bare Ru(0001), Cl atom (bonded to 3 Ru of the surface; one of 4 alike) of reacted SnCl4 (split into Sn (on Ru) and 4 × Cl (on Ru)), coverage 0.99 per nm² by r2SCAN on r2SCAN+rVV10 geometries (remark: other products may be lower) → Bader charge on Cl in the ground state -0.49 e, Bader charge on Cl in the core-hole state, including the charge of the hole -0.03 e, adsorbate Bader electron gain in the core-hole state (overstates charge transfer) 0.68, highest minus lowest initial-state Cl 2p3/2 core-level shift (CLS) among like atoms 0.16 eV
amorphous Al2O3 with 7.2 OH per nm², Cl atom (bonded to Si; accepting 2 H bonds from O) of intact adsorbed SiH3Cl, coverage 0.90 per nm² by r2SCAN on r2SCAN+rVV10 geometries (remark: one small patch, and a learned potential made the glass; the surface is metastable, as it has a lower form; a bond of the surface opens) → Bader charge on Cl in the ground state -0.77 e, Bader charge on Cl in the core-hole state, including the charge of the hole 0.01 e, adsorbate Bader electron gain in the core-hole state (overstates charge transfer) 0.14
adsorbate-free Ir(111), Cl atom (bonded to Zr) of intact adsorbed ZrCl4, θ = 0.98 nm⁻² by r2SCAN on r2SCAN+rVV10 geometries → Bader charge on Cl in the ground state -0.62 e, Bader charge on Cl in the core-hole state, including the charge of the hole 0.04 e, adsorbate Bader electron gain in the core-hole state (overstates charge transfer) 0.64
adsorbate-free Mo(110), Cl atom (bonded to 3 Mo of the surface; one of 3 alike) of reacted SiHCl3 (split into SiH (on Mo) and 3 × Cl (on Mo)), θ = 0.89 nm⁻² by r2SCAN on r2SCAN+rVV10 geometries (remark: other products may be lower) → Bader charge on Cl in the ground state -0.63 e, Bader charge on Cl in the core-hole state, including the charge of the hole -0.12 e, adsorbate Bader electron gain in the core-hole state (overstates charge transfer) 0.58, highest minus lowest initial-state Cl 2p3/2 core-level shift (CLS) among like atoms 0.13 eV